Calculated properties

1. TiCd (P4/nmm), (100) surface, 5.7 Å film: DFT (PBEsol) γ_surf 1.43 J m⁻²
2. B2 CuPd, neutral vacancy on the Cu sublattice, 32-atom cell, Cu-rich: PET-OMat-S (machine-learned potential) E_form 1.26 eV
3. Mo2AsP (Pmn21), (100) surface, 6.6 Å film: DFT-LDA average DOS within approximately ±0.2 eV of the Fermi level 0.793 states/eV per atom
4. PtSeTe (No. 164), neutral Se on the Te site, 24-atom cell: DFT-LDA average DOS within approximately ±0.4 eV of the Fermi level 0.372 states/eV per atom
5. ZrHf2S3Se3 (No. 8): PBE+D3(BJ) a-axis length 13.49 Å, unit-cell parameter b 3.671 Å, unit-cell parameter c 8.639 Å, ρ 6.268 g/cm3, mean nearest-neighbor separation 2.582 Å, conventional unit-cell parameter β 104.7 deg
6. rh-In2O3(0001) slab, 7.3 Å film: SevenNet-l3i5+D3(BJ) (machine-learned potential) γ_surf 1.23 J m⁻²
7. GaInPAs(11-20) slab (No. 156), 6.1 Å film: DFT (PBE) ionization potential (IP) 5.38 eV
8. Si2N2O (Cmc21), Al substituting for Si, 1 in 12: r2SCAN meta-GGA calculated maximum gap around the Fermi energy 5.473 eV, calculated occupied-unoccupied gap 0.000 eV
9. SnGe (F-43m), Al substituting for Sn, 6.25% Al: PBE+D3(BJ) (remark: doubtful) average DOS within approximately ±0.4 eV of the Fermi level 0.121 states/eV per atom
10. Al2ScInO6 (No. 146): SevenNet-l3i5 (machine-learned potential) bulk modulus B_0 174 GPa
11. 4H-ZnS (P63mc), Sb substituting for Zn (site 1 of 2), 1 in 16: DFT (PBE) a-axis length 3.867 Å, unit-cell parameter c 12.88 Å, mean dopant-site bond length (CN = 4) 2.703 Å, volume change per atom 3.258 %
12. BiNaS2(11-20) slab (No. 166), 16.1 Å film: PBE+D3(BJ) (remark: doubtful: it includes the strain energy of another functional's geometry) γ_surf 0.70 J m⁻²